{"formula": "Be7Os2LiSi2", "sg": "P3m1", "xc": "DFT (r2SCAN)", "resistivity at 300 K of a square wire 8 nm wide in r2SCAN [μΩ cm]": 48.0}
{"formula": "SnRh2Mg", "sg": "Fm-3m", "xc": "DFT (r2SCAN)", "resistivity at 300 K of a square wire 8 nm wide in r2SCAN [μΩ cm]": 39.6}
{"formula": "PtRh3P2", "sg": "P-4m2", "xc": "DFT (r2SCAN)", "resistivity at 300 K of a square wire 8 nm wide in r2SCAN [μΩ cm]": 24.9}
{"formula": "ThCo2B2C", "sg": "I4/mmm", "xc": "DFT (r2SCAN)", "resistivity at 300 K of a square wire 8 nm wide in r2SCAN [μΩ cm]": 42.7}
{"formula": "LiNi2Al", "sg": "Fm-3m", "xc": "DFT (r2SCAN)", "resistivity at 300 K of a square wire 8 nm wide in r2SCAN [μΩ cm]": 17.2}
{"formula": "Co2LaB2", "sg": "I4/mmm", "xc": "DFT (r2SCAN)", "resistivity at 300 K of a square wire 8 nm wide in r2SCAN [μΩ cm]": 31.6}
{"formula": "RhLaSi3", "sg": "I4mm", "xc": "DFT (r2SCAN)", "resistivity at 300 K of a square wire 8 nm wide in r2SCAN [μΩ cm]": 47.9}
{"formula": "Zr2NH2", "sg": "P-3m1", "xc": "DFT (r2SCAN)", "resistivity at 300 K of a square wire 8 nm wide in r2SCAN [μΩ cm]": 24.5}
{"formula": "ThYSbTe", "sg": "P4/mmm", "xc": "DFT (r2SCAN)", "resistivity at 300 K of a square wire 8 nm wide in r2SCAN [μΩ cm]": 40.9}
{"formula": "IrSr2H4", "sg": "I4/mmm", "xc": "DFT (r2SCAN)", "resistivity at 300 K of a square wire 8 nm wide in r2SCAN [μΩ cm]": 52.6}
{"formula": "NbCaB4", "sg": "P6/mmm", "xc": "DFT (r2SCAN)", "resistivity at 300 K of a square wire 8 nm wide in r2SCAN [μΩ cm]": 25.4}
{"formula": "Ni2YSrP2", "sg": "P6_3/mmc", "xc": "DFT (r2SCAN)", "resistivity at 300 K of a square wire 8 nm wide in r2SCAN [μΩ cm]": 23.4}
{"formula": "SnSc3B", "sg": "Pm-3m", "xc": "DFT (r2SCAN)", "resistivity at 300 K of a square wire 8 nm wide in r2SCAN [μΩ cm]": 134.7}
{"formula": "IrScSb", "sg": "F-43m", "xc": "DFT (r2SCAN)", "resistivity at 300 K of a square wire 8 nm wide in r2SCAN [μΩ cm]": 43.8}
{"formula": "PbTlRh4Mg2", "sg": "P4/mmm", "xc": "DFT (r2SCAN)", "resistivity at 300 K of a square wire 8 nm wide in r2SCAN [μΩ cm]": 35.0}
{"formula": "Be2ZrH2", "sg": "P-3m1", "xc": "DFT (r2SCAN)", "resistivity at 300 K of a square wire 8 nm wide in r2SCAN [μΩ cm]": 123.6}